First-principles data

Compound, System, Functional, Remark, q_Bader(attacked P) [e], Bader charge on the leaving O atom [e], net atomic charge of the molecule's Br from Bader analysis [e], net Bader charge on the transferring H [e]
"B/P co-doped amorphous silica (3 B and 2 P per 14 Si, Si28B6P4O75 supercell)", "reaction P-O + HBr → P-Br + H-O of one molecule with one P-O bond, at one 1.58 Å bond picked as typical, with the attacked P bonded to 4 O, and the leaving O to 1 B and 1 P at an angle of 140° to the bond, in the product", r2SCAN+rVV10, the glass is a bond-switching model; other bonds change too, 3.40, -1.43, -0.35, 0.64